HSE06 hybrid DFT gives cubic Tl₂GeF₆ [No. 225] a theoretical electronic band gap of 6.03 eV.